Computed values

formula & space group & case & theory & remark & result & expt. \\
\hline
Ga3 N4 Sc1 & Cm, No. 8 & holes & HSE06+SOC & - & 300 K Seebeck coefficient when doped to 1e+18 carriers per cubic centimeter 673 uV/K; 300 K Seebeck coefficient when doped to 1e+19 carriers per cubic centimeter 476 uV/K; 300 K Seebeck coefficient when doped to 1e+20 carriers per cubic centimeter 283 uV/K; 300 K Seebeck coefficient when doped to 1e+21 carriers per cubic centimeter 115 uV/K & - \\
B3 Ca5 F1 O9 & Cm, No. 8 & - & r²SCAN & signs depend on the cell's orientation & 13 component of the linear electro-optic tensor r 1.12 pm/V; 11 component of the linear electro-optic tensor r 1.06 pm/V; 33 component of the linear electro-optic tensor r 0.70 pm/V; 51 component of the linear electro-optic tensor r 0.68 pm/V; 31 component of the linear electro-optic tensor r 0.58 pm/V; 42 component of the linear electro-optic tensor r 0.51 pm/V & - \\
potassium bismuth sulfide & R$\bar{3}$m, No. 166 & - & r²SCAN+rVV10 & - & shortest Bi–S distance 2.85 Å; shortest K–S distance 3.16 Å & - \\
Ga2 Ta3 & P4/mbm, No. 127 & - & PBEsol+SOC & - & resistivity temperature coefficient α at room temperature 0.36 % per K; ρ(77 K) 3.1 μΩ cm; 8 nm wire resistivity at room temperature along the best of three axes 22 μΩ cm; 300 K current-weighted mean free path of conduction electrons 11 nm; transport relaxation time τ$_{tr}$ (Drude model, 300 K) 20 fs; electronic thermal conductivity from the Wiedemann–Franz law at room temperature 40 W/(m K) & - \\
orthorhombic CuS & Cmcm & - & r²SCAN & - & phonon energy at which the cumulative resistivity at 77 K reaches 50% of its total 5.8 meV & - \\
Ge1 S2 Sr2 Te2 & P2$_{1}$/m, No. 11 & holes & r²SCAN+SOC & The undoped crystal's own electrons and holes change the coefficient by 10 μV/K or more up to 10¹⁸ per cm³ at 600 K and up to 10¹⁹ at 900 K, and the second set's often at heavier doping and lower temperature too. Those values hang on the gap, and on giving electrons and holes the same relaxation time. r2SCAN usually makes a gap too narrow. HSE06 gives these bands a gap of 0.99 eV & peak τ-scaled power factor σS²/τ at room temperature 3.0 ×10¹⁰ W/(m K² s); peak τ-scaled power factor σS²/τ at 600 K 8.1 ×10¹⁰ W/(m K² s); peak τ-scaled power factor σS²/τ at 900 K 13 ×10¹⁰ W/(m K² s) & - \\
Ca3 O1 Si1 & Imma, No. 74 & - & HSE06+SOC & - & Seebeck coefficient along a at zero doping and T = 300 K -150 uV/K; Seebeck coefficient along a at zero doping and T = 600 K -2 uV/K; Seebeck coefficient along a at zero doping and T = 900 K 31 uV/K; intrinsic Seebeck coefficient along the b axis at room temperature 83 uV/K; intrinsic Seebeck coefficient along the b axis at 600 K 93 uV/K; intrinsic Seebeck coefficient along the b axis at 900 K 87 uV/K & - \\
CaY4Si3O13 & P63 & - & r²SCAN & - & electronic dielectric constant 3.39; ionic dielectric constant ε$_{ion}$ 12.9; refractive index 1.84; birefringence Δn 0.008; reflectivity below the band gap 0.088; electronic polarizability α$_{e}$ 27.2 Å³ per formula unit & CaY4Si3O13 (P63/m): refractive index = 1.831 (single crystal, in the basal plane, 300 K, Nd-doped) \\